First-principles data

Within r²SCAN, vanadium manganese boride (VMnB4) (space group P6/mmm, No. 191) is found to have a ΔEf of -0.55 eV per atom.
Within r²SCAN, La4YIn5 (space group P4/mmm) is found to have a volume-normalized absorption cross section of a small nanosphere in water (400–700 nm) of 18 μm²/μm³ and a volume-normalized absorption cross section of a small nanosphere in water (700–1350 nm) of 4.0 μm²/μm³.